DFT results

compound  case  functional  ground-state q_Bader(N) [e]  change in N Bader charge relative to the perfect crystal [e]
h-BN  H-B pair (H(i)–B(N)), at the measured lattice, charge +1, atom: N with 3 B at 1.40 to 1.48 Å, 2.2 Å from the defect  r²SCAN  -2.18  0.04